DFT results

1. LaRhIn2 [Cmcm]: r2SCAN density of states within about 0.4 eV of the Fermi level 0.438 states/eV per atom
2. Fe7InCN [F-43m]: PBEsol+SOC density of states within about 0.4 eV of the Fermi level 1.139 states/eV per atom, largest spin moment on one atom 3.036 μB, largest orbital moment on one atom, in size 0.105 μB
3. HfNb11 [Cmmm]: r2SCAN+SOC density of states within about 0.4 eV of the Fermi level 1.361 states/eV per atom
4. 1T-NbS2 [P-3m1], Zn substituting for Nb, 11.1% Zn: rVV10 density of states within about 0.4 eV of the Fermi level 0.472 states/eV per atom
5. tetragonal BiLa₂O₂ [I4/mmm], Al replacing Bi, 1-in-5 replacement: HSE06 density of states within about 0.4 eV of the Fermi level 0.277 states/eV per atom
6. HfCo2 [Fd-3m]: r2SCAN density of states within about 0.4 eV of the Fermi level 1.251 states/eV per atom
7. V3Pd2 [I4/mmm], neutral interstitial O (O_i), 25-atom supercell: LDA density of states within about 0.4 eV of the Fermi level 0.860 states/eV per atom
8. V2CrMn [P4/mmm], Zn substitutional on Mn (Zn_Mn), 1/8 substitution: r2SCAN+rVV10 density of states within about 0.4 eV of the Fermi level 0.676 states/eV per atom